Hydrogen trapped by the tantalum vacancy in hexagonal TaN (P$\bar{6}$m2) (H coordination: 2 Ta + 4 N, incl. E$_{f}$ of the Ta vacancy, μ_H from H$_{2}$(g), μ_Ta from elemental Ta) was studied in RPBE on rescaled r2SCAN geometries (remark: not checked against measurements), where its heat of solution without zero-point correction equals 2.87 eV and its solution energy E$_{sol}$ with r²SCAN ZPE equals 3.01 eV.

gaseous H2CN (name: methaniminyl radical) was studied in ωB97M-V//ωB97X-D3(BJ), where its N 2p character of the orbital vacated on vertical ionization equals 78 %, its H 1s character of the orbital vacated on vertical ionization equals 19 % and its RMS radius of the orbital vacated by vertical ionization equals 1.2 Å.

Within PBE0-D3(BJ), the gas-phase reaction Te(OtBu)2 + NH3 → Te(NH2)(OtBu) + tBuOH is found to have a transition-state imaginary wavenumber (magnitude) of 229 cm-1, a r‡(N···H), breaking of 1.472 Å, a r‡(Te···O), breaking of 2.223 Å, an O-H distance of the forming bond at the TS of 1.065 Å and a Te-N distance of the forming bond at the TS of 2.238 Å.

Within transition-state theory on r2SCAN+rVV10, the reaction Si-O + HBr → Si-Br + H-O of one molecule with one Si-O bond in OSG network (SiCOH) of composition Si$_{27}$C$_{18}$O$_{45}$H$_{54}$ with 1.5 silicon atoms per CH3 group (for one representative 1.62 Å Si–O bond, attacked Si coordinated by 3 O and 1 C, leaving O by 2 Si, Si–O–Si angle 150°) (remark: not checked against measurements; the glass is a bond-switching model; rough, as the saddle's unstable mode wasn't resolved; no tunnelling or back reaction) is found to have a log10 of the pre-exponential factor in s⁻¹ at 900 °C, including the zero-point contribution of 11.1.

the reaction Rh(cod)(Cp)* → Rh(cyclo[CH2CH2CHCHCH2CHCHCH])(Cp)* + H* on Rh(111) precovered with 5.1 H per nm² (1.57 nm² cell, cod: 1,5-cyclooctadiene) was studied in r2SCAN+rVV10//rev-vdW-DF2 (remark: the same calculation in rev-vdW-DF2 missed its lab check on clean surfaces' barriers; the slab's lower magnetic state isn't used), where its intrinsic activation energy of the surface step, from the adsorbed reactant equals 0.87 eV and its TS energy shift, covered minus clean surface, gas-referenced equals 0.02 eV.

Within r2SCAN+rVV10, SiH2(NMe2)2 adsorbed on hydroxylated α-Al2O3(0001), with 15.3 bridging OH per nm² (molecularly adsorbed at 0.73 per nm²) is found to have a length of the shortest O-H···N H-bond, measured from the surface H atom to the acceptor of 1.95 Å, a largest change in Si–N bond distance upon adsorption of 0.027 Å, a largest change in C–N bond distance upon adsorption of 0.017 Å and a largest change in Si–H bond distance upon adsorption of -0.012 Å.

The reaction BuPO3H2 → O2P(OH)Bu* + H* (by O-H scission; BuPO3H2 = butylphosphonic acid) on Cu$_{2}$O(100) with bridging OH at an areal density of 5.6/nm², standing in for copper's native oxide (lateral cell area: 1.43 nm²) was studied in rev-vdW-DF2//r2SCAN+rVV10 (remark: not checked against measurements), where its energy change of reaction from isolated reactants to adsorbed products equals -1.38 eV.

Within r2SCAN, the point defect $\mathrm{Sb_{Pb}}$ in rhombohedral Pb$_{2}$ZrTiO$_{6}$ (R3m) (substitutional site 3a, coordination number 9 with O ligands, mean bond length at the site 2.77 Å) is found to have a d$_{min}$(Sb–O), q = +3 of 1.97 Å, a Sb displacement from the ideal lattice site, charge state +3 of 0.75 Å, a d$_{min}$(Sb–O), q = +1 of 2.02 Å and a Sb displacement from the ideal lattice site, charge state +1 of 0.39 Å.